Calculated properties

With GLLB-SC, we obtain for ordered In0.5Al0.5N (space group P3m1, No. 156) a theoretical lowest direct bandgap of 1.575 eV. Measurements on In0.5Al0.5N (alloy, wurtzite, P63mc) find an optical gap of 2.56 eV (film, sputtered on sapphire, degenerate n-type 10^20-10^21 cm-3, Burstein-Moss shifted).
With r2SCAN+rVV10, we obtain for Ca4OPSb (space group I4mm, No. 107) (+0.8% biaxial strain in the (001) plane) a theoretical lowest direct bandgap of 1.644 eV.